Simulation summary

crystal & space group & case & functional & remark & result \\
\hline
vacancy-ordered double perovskite PtCs$_2$Br$_6$ & Fm-3m, No. 225 & - & r²SCAN+rVV10 and r²SCAN & - & frequency ω of the strongest infrared-active mode 228 1/cm; integrated molar absorption coefficient of the strongest IR band 148 km/mol; ΣI_IR 259 km/mol; max. polar LO freq. 233 1/cm \\
Ca$_3$AsN & Pm-3m, No. 221 & conduction-band electrons & HSE06 + SOC & - & S (600 K, doping 1e+18 cm⁻³) -524 uV/K; S (600 K, doping 1e+19 cm⁻³) -328 uV/K; S (600 K, doping 1e+20 cm⁻³) -150 uV/K; S (600 K, doping 1e+21 cm⁻³) -39 uV/K \\
MgAgAs-type SnNiHf & - & - & r2SCAN & - & Hf root mean square displacement (1D RMSD) at 0 K 0.029 Å; Ni root mean square displacement (1D RMSD) at 0 K 0.038 Å; Sn root mean square displacement (1D RMSD) at 0 K 0.032 Å \\
InYS$_3$ & P2$_1$/m, No. 11 & - & r²SCAN and r²SCAN+rVV10 & - & max. polar LO freq. 409 1/cm \\
SbO$_5$P & C2/c, No. 15 & - & r2SCAN & - & highest phonon frequency ω$_{max}$ 1199 1/cm; highest long-wavelength LO phonon frequency ω$_{LO}$ 1199 1/cm; ⟨ω$_{ph}$⟩ 499 1/cm; Debye temp. (from avg. phonon frequency) 957 K; width of the largest phonon bandgap 119 1/cm; zero-point vibrational energy (ZPVE) 92.8 meV atom⁻¹ \\
Cd$_3$Se$_2$S & Cc, No. 9 & temperature: 300 K & r²SCAN+rVV10 & - & median free path ℓ of the phonons that carry heat 160 nm; median v$_g$ of heat-carrying phonons 1.8 km/s; median relaxation time of heat-carrying phonons 85 ps \\
WCa$_2$BaN$_4$ & Pmn2$_1$, No. 31 & - & r2SCAN & - & elastic constant C$_{44}$ 27.8 GPa; elastic constant C$_{55}$ 41.4 GPa; elastic constant C$_{66}$ 37.0 GPa \\
Cs$_2$Te$_2$ & Pbam, No. 55 & p-type carriers & r²SCAN + SOC & The undoped crystal's own electrons and holes change the coefficient by 10 μV/K or more up to 10¹⁸ per cm³ at 900 K, and the second set's often at heavier doping and lower temperature too. Those values hang on the gap, and on giving electrons and holes the same relaxation time. r2SCAN usually makes a gap too narrow. HSE06 gives these bands a gap of 1.74 eV & S (300 K, doping 1e+18 cm⁻³) 511 uV/K; S (300 K, doping 1e+19 cm⁻³) 316 uV/K; S (300 K, doping 1e+20 cm⁻³) 146 uV/K; S (300 K, doping 1e+21 cm⁻³) 75 uV/K \\